formula	symmetry	case	theory	result
Ba3In2As3P	C2	at 1 GPa	HISS	average volume per atom 30.9 Å^3/atom
V$_{3}$C$_{2}$N	C2/m	-	vdW-DF-cx	near-Fermi-level density of states (DOS, window half-width ≈ 0.4 eV) 0.637 states/eV per atom